The etch step *NbO + *Cl → NbOCl(g) (the Nb is an adatom, and takes Cl from the terrace) on Nb(110) whose terrace holds 3.3 Cl atoms per nm² (surface unit cell of 1.23 nm²) was studied in RPBE//r2SCAN+rVV10 (remark: not checked against measurements), where its E$_a$,rev (from the adsorbed products) equals 0.18 eV. A Zn atom (bonded to 5 O; to 4 O without the defect; 3.76 Å from the defect) at an O vacancy holding one H (charge +1; as H on metal; the missing O was bonded to 1 In, 1 Ga and 1 Zn; nearest metals In at 1.9 Å, Ga at 2.3 Å, Zn at 2.4 Å, In at 2.8 Å and In at 3.4 Å) in amorphous InGaZnO4 was studied in r²SCAN (remark: not checked against measurements; a learned potential made the glass; without the cell's charged background, about 0.2 eV higher per unit of positive charge; with the core hole its sign may differ), where its initial-state zinc 1s core-electron binding energy minus its mean value in the film without defects equals 0.35 eV and its initial-state ΔBE(Zn 1s) vs. the same atom without the defect equals -0.18 eV. Within PBE0-D3(BJ)//ωB97X-D3(BJ), the gas-phase dissociation SnH2(py) → SnH2 + pyridine (py: pyridine) (remark: not checked against measurements) is found to have a 0 K bond dissociation energy of 0.95 eV. Within PBEsol + Landauer transport, Cl on the Ru site at the Σ3 (111)[1-10] symmetric tilt grain boundary of CsCl-type RuAl (number of solute atoms per unit GB area = 6.49 nm⁻²) (remark: the same calculation in r2SCAN missed its lab check on pure metals' clean boundaries; the solute changed the boundary's structure; may not be converged) is found to have a RA_doped − RA_clean of 1.95 fΩ m², a resistance–area product (RA) of 3.45 fΩ m², an electron reflection coefficient R (mean) of 82.7 % and a Landauer conductance per unit area of 0.2400 ×10¹⁵ S/m². The reaction HF(g) → HF(surface, split or whole) on HF-modified α-Al$_2$O$_3$(0001) (10.2 molecules/nm² adsorbed on the bare surface) (surface unit cell of 1.37 nm²) was studied in RPBE//r2SCAN+rVV10 (remark: not checked against measurements; a rebuilt layer, which a real surface needn't reach), where its mean energy change of the reaction on going from zero to this coverage equals -1.41 eV and its ΔE$_r$ averaged over the coverage interval starting at 7.3 nm⁻² and ending at this coverage equals -0.90 eV. Within r2SCAN+rVV10, wurtzite Al$_{0.67}$Sc$_{0.33}$N alloyed with Ti at 8.33% of the metal sites and C at 8.33% of the non-metal sites (fully relaxed Al$_{28}$Sc$_{16}$Ti$_4$C$_4$N$_{44}$ supercell, one special quasi-random structure) (remark: not checked against measurements) is found to have a lattice parameter a of 3.306 angstrom and a c-axis lattice parameter of 4.939 angstrom. The etch step (*Si)2(*SiH)SiF + HF(g) + H2O(g) → (*Si)(*SiH)SiF2 + *SiH + H2O(g) (HF breaking the Si-Si back bond, with H2O as the proton's relay; biaxially strained by -2%) on (2×1)-reconstructed Si(100) surface with each dimer atom capped by a single H (1.14 nm² supercell) was studied in HSE06-D3(BJ)//r2SCAN+rVV10 (remark: r2SCAN+rVV10 missed its lab check on barriers; a higher saddle may lie on the way; the saddle covers only a later part of the step), where its barrier height ΔE‡ above the adsorbed pre-reaction complex equals 1.43 eV and its transition-state energy relative to the separated reactants equals 0.65 eV. Ti$_2$AlC MAX phase (space group P6$_3$/mmc) was studied in PBEsol + Boltzmann transport (remark: the same calculation in r2SCAN missed its lab check), where its ρ$_{ph}$ along the a axis at 295 K equals 8.21 μΩ·cm, its phonon-limited electrical resistivity along c at 295 K equals 33.3 μΩ·cm and its average electrical resistivity over crystal directions at 295 K, phonon scattering only equals 11.0 μΩ·cm.